DFT results

GGA-PBE gives ordered Sn0.1Si0.4Ge0.5 (I-4m2) (+3% (001) biaxial strain) (remark: doubtful: the gap is so narrow that the bands may be crossed or inverted) a calculated direct gap Eg,dir of 0.046 eV.
HSE06@PBE gives AlGaInSb3 (Imm2) a calculated direct gap Eg,dir of 0.877 eV.